Simulation summary

* ZrPd2Cu (space group Pmmn): r2SCAN ΔE_f -0.61 eV per atom
* Ca(N3)2·2H2O (space group P21/c): r2SCAN+rVV10 ΔE_f -0.64 eV per atom
* SrTbCuSe3 (space group Cmcm): r2SCAN ΔE_f -1.80 eV per atom
* YSn (space group Cmcm): r2SCAN ΔE_f -0.82 eV per atom
* Y2NiRuGa4 (space group Amm2): r2SCAN ΔE_f -0.64 eV per atom
* Y4SnTe3 (space group I4/mmm): r2SCAN+rVV10 ΔE_f -1.47 eV per atom
* FePd5Zn2 (space group Pbam): r2SCAN ΔE_f -0.37 eV per atom
* ordered Mg2IrSn0.5Si0.5 (space group P-6m2): r2SCAN ΔE_f -0.48 eV per atom
* VP2O7 (space group P-1): r2SCAN+U ΔE_f -2.46 eV per atom
* Cs2TiPo3O12 (space group R-3m): r2SCAN ΔE_f -1.37 eV per atom
* Hf2InC (space group R3m): r2SCAN ΔE_f -0.79 eV per atom
* GaSn2Ge (space group I-42d): r2SCAN ΔE_f 0.10 eV per atom
* Ni8In2Sb (space group C2/m): r2SCAN ΔE_f -0.03 eV per atom
* CaPtBi2 (space group P4/nmm): r2SCAN+rVV10 ΔE_f -0.60 eV per atom
* Ni14IrGa (space group Amm2): r2SCAN ΔE_f -0.03 eV per atom
* Ca2HgAs2 (space group Cmc21): r2SCAN+rVV10 ΔE_f -1.03 eV per atom
* V3Cr3Ge2 (space group R32): r2SCAN ΔE_f -0.21 eV per atom
* scheelite-type LiBiMo2O8 (space group I-4): r2SCAN ΔE_f -2.02 eV per atom
* Rb2KPdO2 (space group Pnnm): r2SCAN+rVV10 ΔE_f -0.99 eV per atom
* Ag2AlAsS4 (space group P1): r2SCAN ΔE_f -0.44 eV per atom
* C4H14Cl4CuN2 (space group P21/c): r2SCAN+rVV10 ΔE_f -0.47 eV per atom
* C6H4N2S2 (space group P21/c): r2SCAN+rVV10 ΔE_f 0.11 eV per atom
* Ta2Ni9Ag (space group P4/mmm): r2SCAN ΔE_f -0.16 eV per atom
* Zn2InTaN4 (space group Pmn21): r2SCAN ΔE_f -0.55 eV per atom
* Li2PaF7 (space group C2/c): r2SCAN ΔE_f -3.69 eV per atom
* CaAu3Al3 (space group P21/m): r2SCAN ΔE_f -0.56 eV per atom
* Sc2ZrGa (space group Pmma): r2SCAN ΔE_f -0.32 eV per atom
* CaCu6As2 (space group P4/mmm): r2SCAN ΔE_f -0.28 eV per atom
* K2MnVBr6 (space group P21/c): r2SCAN+U+rVV10 ΔE_f -1.52 eV per atom
* YFeNi4 (space group Cmmm): r2SCAN ΔE_f -0.28 eV per atom
* Na3NdPm2S6 (space group C2/m): r2SCAN ΔE_f -2.09 eV per atom
* Hf3Pt4Zn2 (space group C2/m): r2SCAN ΔE_f -0.93 eV per atom